Task: estimate the r2SCAN-L result for Ba3Ca3SeS5 (space group Cm).
Answer: energy of mixing from BaCaS2 and BaCaSe2 in the R-3m structure 4.286 meV/atom